DFT results

1. BaPbN2C2S2Cl2 [Pm]: DFT-LDA (remark: doubtful: it includes the strain energy of another functional's geometry) mixing enthalpy with respect to P21/m BaNCSCl and P21/m PbNCSCl 7.515 meV atom⁻¹